DFT results

trigonal InGa2Al3P6 (space group P3m1, No. 156), neutral phosphorus-site vacancy (V_P) (next to 3 Al and 1 Ga), simulation box of 48 atoms by r2SCAN+rVV10 -> largest on-site spin moment 0.086 Bohr magnetons
monoclinic Zn3Ta2O8 (space group C2/c, No. 15), gallium dopant on a zinc site (Ga_Zn) (site 2 of 2), substitution level 1/6 by DFT (r2SCAN) -> substitution energy E_sub 1.38 eV
orthorhombic YAl(001) slab (space group Cmcm, No. 63), d_slab = 4.4 Å by hybrid DFT (HSE06) -> density of states within about 0.2 eV of the Fermi energy 1.060 states/eV per atom
orthorhombic Fe4PtNi(110) slab (space group Pmmm, No. 47), d_slab = 4.2 Å by PET-OMat-S (machine-learned potential) (remark: doubtful) -> surface formation energy 1.90 J/m^2